DFT results

A neutral copper monovacancy in hexagonal Ba<sub>2</sub>PtCuSb<sub>2</sub> (P-6m2, No. 187) (24 atoms/cell) was studied in r²SCAN+SOC, where its average DOS within approximately ±0.4 eV of the Fermi level equals 0.459 states/eV per atom.
tetragonal Sc<sub>4</sub>TiAs<sub>5</sub> (I4/m, No. 87) was studied in r²SCAN+rVV10, where its average DOS within approximately ±0.4 eV of the Fermi level equals 0.334 states/eV per atom.
Within r²SCAN+rVV10, yttrium on the strontium site (9-fold site) in tetragonal Sr<sub>2</sub>CuFeO<sub>3</sub>S (P4/nmm, No. 129) (12.5% Y-doped) is found to have an average DOS within approximately ±0.4 eV of the Fermi level of 0.182 states/eV per atom, a spin polarisation near the Fermi level of -74.92 %, a net spin magnetization integrated over the cell of 18.51 μ_B and a maximum atom-resolved spin moment of 3.855 μ_B.
Hafnium on the niobium site in orthorhombic TiTaNbMo<sub>6</sub> (Fmm2, No. 42) (substitution level 1/4) was studied in DFT-r2SCAN, where its average DOS within approximately ±0.4 eV of the Fermi level equals 0.709 states/eV per atom.
Selenium on the nitrogen site in hexagonal ordered Sc<sub>2</sub>In<sub>0.5</sub>Ga<sub>0.5</sub>N (P-6m2, No. 187) (substitution level 1/8) was studied in MS-B86bl, where its average DOS within approximately ±0.4 eV of the Fermi level equals 0.460 states/eV per atom.
Al substituting for Ge in FeNi2GeO6 (R3) (1 in 4) was studied in DFT-PBEsol, where its average DOS within approximately ±0.4 eV of the Fermi level equals 0.411 states/eV per atom, its spin polarisation near the Fermi level equals -27.90 %, its net spin magnetization integrated over the cell equals 24.95 μ_B and its maximum atom-resolved spin moment equals 3.699 μ_B.
Cadmium on the manganese site (3-fold site) in cubic Mn<sub>23</sub>C<sub>6</sub> (Fm-3m, No. 225) (substitution level 1/23) was studied in DFT-r2SCAN (remark: doubtful), where its average DOS within approximately ±0.4 eV of the Fermi level equals 0.587 states/eV per atom, its spin polarisation near the Fermi level equals 4.49 %, its net spin magnetization integrated over the cell equals 3.685 μ_B and its maximum atom-resolved spin moment equals 3.610 μ_B.
Within HISS, a neutral O interstitial in Ti6In2N (P-3m1) (27-atom cell) is found to have an average DOS within approximately ±0.4 eV of the Fermi level of 0.629 states/eV per atom.